DFT results

| Compound | Space group | System | Functional | Remark | Result |
|---|---|---|---|---|---|
| Al2 In3 N4 Sb1 | Imm2, orthorhombic | - | r2SCAN | - | ρ 5.408 g/cm³; average nearest-neighbor distance 2.082 Å; a 3.260 Å; lattice parameter b 3.349 Å; cell parameter along the c axis 32.41 Å; average N-site bond length (4 nearest neighbors) 2.066 Å |
| Hf2 S4 Sn1 Te2 | Cm, monoclinic | - | r2SCAN+D3(BJ) | - | ρ 5.840 g/cm³; average nearest-neighbor distance 2.600 Å; a 14.37 Å; lattice parameter b 3.704 Å; cell parameter along the c axis 9.788 Å; β angle of the conventional unit cell 110.3 ° |
| Ba1 Pd1 | P63/mmc, hexagonal | - | r2SCAN | - | ρ 6.497 g/cm³; average nearest-neighbor distance 3.008 Å; a 5.103 Å; cell parameter along the c axis 5.524 Å; average Pd-site bond length (2 nearest neighbors) 2.762 Å |
| Lu1 Se4 Ta1 | P2/c, monoclinic | - | HSE06 | - | ρ 7.591 g/cm³; average nearest-neighbor distance 2.560 Å; a 6.472 Å; lattice parameter b 6.941 Å; cell parameter along the c axis 6.725 Å; β angle of the conventional unit cell 103.4 ° |
| Cr1 Ti2 V3 | R-3m, rhombohedral | - | r2SCAN | - | ρ 5.776 g/cm³; average nearest-neighbor distance 2.531 Å; a 5.130 Å; cell parameter along the c axis 11.37 Å; average Ti-site bond length (16 nearest neighbors) 2.947 Å |
| Ir1 Nb3 Pd2 | P4/mmm, tetragonal | - | r2SCAN | - | ρ 11.81 g/cm³; average nearest-neighbor distance 2.797 Å; a 2.819 Å; cell parameter along the c axis 12.10 Å; average Pd-site bond length (12 nearest neighbors) 2.851 Å |
| Al4 In1 P5 | R3m, rhombohedral | - | r2SCAN | - | ρ 2.913 g/cm³; average nearest-neighbor distance 2.382 Å; a 3.931 Å; cell parameter along the c axis 48.25 Å; average P-site bond length (4 nearest neighbors) 2.410 Å |
| LaPt2ZnSi2 | P-3m1 | - | r2SCAN | - | ρ 9.920 g/cm³; average nearest-neighbor distance 2.614 Å; a 4.207 Å; cell parameter along the c axis 7.105 Å; average Zn-site bond length (12 nearest neighbors) 2.771 Å |
| Ba2RhTaO6 | Fm-3m | - | r2SCAN | - | ρ 8.178 g/cm³; average nearest-neighbor distance 2.171 Å; a 8.101 Å; average Ta-site bond length (6 nearest neighbors) 1.988 Å |
| Al2 As1 In2 Sb3 | C2, monoclinic | - | r2SCAN | - | ρ 4.953 g/cm³; average nearest-neighbor distance 2.602 Å; a 13.88 Å; lattice parameter b 6.248 Å; cell parameter along the c axis 6.246 Å; β angle of the conventional unit cell 116.4 ° |
| Al1 Cd1 | P-6m2, hexagonal | 1:1 superlattice | PBEsol | - | ρ 6.004 g/cm³; average nearest-neighbor distance 2.939 Å; a 2.939 Å; cell parameter along the c axis 5.155 Å; average bond length from Cd to its 12 closest atoms 3.012 Å; average bond length from Al to its 12 closest atoms 3.012 Å |
| Cu3 Sn2 | C2/m, monoclinic | - | PBEsol | doubtful | ρ 8.601 g/cm³ |
| In2 Pd2 Sn1 | P-3m1, trigonal | - | r2SCAN | - | ρ 9.191 g/cm³; average nearest-neighbor distance 2.743 Å; a 4.580 Å; cell parameter along the c axis 5.582 Å; average Pd-site bond length (11 nearest neighbors) 2.910 Å |
| Ti2N2O | Fmmm | - | r2SCAN | - | ρ 3.295 g/cm³; average nearest-neighbor distance 1.884 Å; average bond length from Ti to its 5 closest atoms 1.962 Å |
| Mo1 Pd3 Se8 | R-3, rhombohedral | - | PBEsol | - | ρ 7.578 g/cm³; average nearest-neighbor distance 2.494 Å; a 8.691 Å; cell parameter along the c axis 10.52 Å; average bond length from Pd to its 6 closest atoms 2.573 Å; average bond length from Mo to its 6 closest atoms 2.481 Å |
| Co4 Ge5 Si3 | P-43m, cubic | - | r2SCAN | - | ρ 6.861 g/cm³; average nearest-neighbor distance 2.364 Å; a 5.488 Å; average bond length from Si to its 4 closest atoms 2.364 Å; average bond length from Ge to its 4 closest atoms 2.384 Å |
| C3 Mn8 N1 | C2/m, monoclinic | - | r2SCAN | - | ρ 6.487 g/cm³; average nearest-neighbor distance 1.957 Å; a 9.055 Å; lattice parameter b 5.794 Å; cell parameter along the c axis 6.558 Å; β angle of the conventional unit cell 133.3 ° |
| Al3 In1 O12 Sc4 | P-1, triclinic | - | HSE06 | - | ρ 4.741 g/cm³; average nearest-neighbor distance 1.932 Å; a 4.982 Å; lattice parameter b 5.289 Å; cell parameter along the c axis 7.546 Å; average bond length from Al to its 6 closest atoms 1.925 Å |
| Co1 Pd1 Si2 | P21, monoclinic | - | r2SCAN | - | ρ 7.511 g/cm³; average nearest-neighbor distance 2.380 Å; a 4.599 Å; lattice parameter b 4.619 Å; cell parameter along the c axis 4.613 Å; β angle of the conventional unit cell 91.97 ° |
| Zr2SiAsTe2 | P-4m2 | - | r2SCAN+D3(BJ) | - | ρ 6.488 g/cm³; average nearest-neighbor distance 2.797 Å; a 3.727 Å; cell parameter along the c axis 9.960 Å; average Si-site bond length (8 nearest neighbors) 2.711 Å |
| Hf1 Ti3 Zn2 | P4mm, tetragonal | - | r2SCAN | - | ρ 7.399 g/cm³; average nearest-neighbor distance 2.768 Å; a 3.095 Å; cell parameter along the c axis 10.61 Å; average Zn-site bond length (first coordination sphere) 2.908 Å |
| La4C4SO3 | Cm | - | r2SCAN | - | ρ 4.922 g/cm³; average nearest-neighbor distance 2.016 Å; a 16.00 Å; lattice parameter b 4.059 Å; cell parameter along the c axis 7.865 Å; β angle of the conventional unit cell 115.4 ° |
| Ba1 Ga1 Ge1 Zn2 | I-4m2, tetragonal | - | PBEsol | - | ρ 6.438 g/cm³; average nearest-neighbor distance 2.757 Å; a 4.406 Å; cell parameter along the c axis 10.91 Å; average Zn-site bond length (5 nearest neighbors) 2.620 Å |
| K2 O3 Te1 | P321, trigonal | - | r2SCAN | - | ρ 3.470 g/cm³; average nearest-neighbor distance 2.162 Å; a 6.273 Å; cell parameter along the c axis 7.128 Å; average K-site bond length (6 nearest neighbors) 2.832 Å |